{"compound": "W2S3Se", "space_group": "P-6m2", "system": "P-6m2 order with 20% unlike pairs", "method": "GFN1-xTB (tight binding)", "energy relative to the P3m1 order [meV/atom]": 3.633}
{"compound": "Mo2SSe3", "space_group": "P-3m1, No. 164", "system": "P-3m1 atomic arrangement with 5% mixed pairs", "method": "LDA", "remark": "doubtful: it includes the strain energy of another functional's geometry", "energy relative to the P3m1 order [meV/atom]": 1.844}
{"compound": "Zn2SeTe", "space_group": "Pmc21, No. 26", "system": "Pm atomic arrangement with 67% mixed pairs", "method": "LDA", "energy relative to the P3m1 order [meV/atom]": -14.51}